DFT results

Calculations on P<sub>O</sub> in geikielite (magnesium titanium trioxide) [R-3] (P doping level: 8.33%) with PBEsol+U yield a total magnetization of the cell of 0.999 Bohr magnetons and a maximum local spin moment of 0.346 Bohr magnetons. Calculations on neutral V<sub>N</sub> in wurtzite aluminium nitride [P6<sub>3</sub>mc] (36-site supercell) with r2SCAN meta-GGA yield a total magnetization of the cell of 1 Bohr magnetons and a maximum local spin moment of 0.103 Bohr magnetons. With DFT (PBE), we obtain for C substituting for N (site 1 of 2) in β-Si3N4 [P63/m] (1 in 16) a total magnetization of the cell of 0.999 Bohr magnetons and a maximum local spin moment of 0.359 Bohr magnetons. With PBE+D3, we obtain for neutral V<sub>N</sub> (site 3 of 4) in InAl<sub>3</sub>N<sub>4</sub> [P3m1] (32-site supercell) (remark: doubtful) a total magnetization of the cell of 0.499 Bohr magnetons and a maximum local spin moment of 0.062 Bohr magnetons. Calculations on Bi<sub>Ti</sub> in strontium titanium trioxide [Pm] (1 out of 6) with DFT (PBE) yield a total magnetization of the cell of 0.995 Bohr magnetons and a maximum local spin moment of 0.205 Bohr magnetons. Calculations on N substituting for O (3-fold site) in monoclinic HfO2 [P21/c] (12.5% N) with DFT (PBE) yield a total magnetization of the cell of 1 Bohr magnetons and a maximum local spin moment of 0.258 Bohr magnetons. Calculations on Sb<sub>Te</sub> (site 2 of 3) in Mg<sub>4</sub>STe<sub>3</sub> [P3m1] (1 out of 12) with WC (remark: doubtful: the moment doesn't fit the electron count, so bands are partly filled on this k-mesh) yield a total magnetization of the cell of 0.674 Bohr magnetons and a maximum local spin moment of 0.166 Bohr magnetons. Calculations on N<sub>O</sub> (1-fold site) in Zn<sub>4</sub>SnSiO<sub>8</sub> [F-43m] (1 out of 32) with HSE06 hybrid DFT yield a total magnetization of the cell of 1 Bohr magnetons and a maximum local spin moment of 0.482 Bohr magnetons. Calculations on N<sub>O</sub> (site 5 of 6) in W<sub>3</sub>MoO<sub>12</sub> [P4mm] (N doping level: 4.17%) with DFT (PBEsol) (remark: doubtful: the moment doesn't fit the electron count, so bands are partly filled on this k-mesh) yield a total magnetization of the cell of 0.777 Bohr magnetons and a maximum local spin moment of 0.083 Bohr magnetons. With PBE+D3(BJ), we obtain for P<sub>Se</sub> (site 1 of 3) in HfSSe [P3m1] (1 out of 12) (remark: doubtful) a total magnetization of the cell of 0.332 Bohr magnetons and a maximum local spin moment of 0.033 Bohr magnetons. With DFT-LDA, we obtain for neutral V<sub>Ga</sub> (next to 4 P) in Ga<sub>2</sub>AlP<sub>2</sub>As [Imm2] (30-site supercell) (remark: doubtful) a total magnetization of the cell of 0.001 Bohr magnetons and a maximum local spin moment of 0.000 Bohr magnetons. With LDA (VWN), we obtain for Li<sub>Cd</sub> (site 4 of 6) in Cd<sub>6</sub>S<sub>5</sub>Te [P3m1] (Li doping level: 16.7%) (remark: doubtful) a total magnetization of the cell of 0.338 Bohr magnetons and a maximum local spin moment of 0.189 Bohr magnetons. With r²SCAN+rVV10, we obtain for Co substituting for Fe in rhombohedral BiFeO3 [R3c] (1 in 6) a total magnetization of the cell of 1 Bohr magnetons and a maximum local spin moment of 3.745 Bohr magnetons. Calculations on a neutral Ge vacancy in SnGeO4 [Pmn21] (24-atom cell) with PBE+D3 yield a total magnetization of the cell of 3.996 Bohr magnetons and a maximum local spin moment of 0.446 Bohr magnetons. With DFT (PBE), we obtain for Al substituting for Si (site 1 of 4) in SiO2 [P1] (1 in 8) a total magnetization of the cell of 1 Bohr magnetons and a maximum local spin moment of 0.289 Bohr magnetons. With DFT (PBE), we obtain for C<sub>N</sub> (site 3 of 4) in YScGa<sub>4</sub>N<sub>6</sub> [Cm] (C doping level: 16.7%) (remark: doubtful) a total magnetization of the cell of 0.265 Bohr magnetons and a maximum local spin moment of 0.091 Bohr magnetons.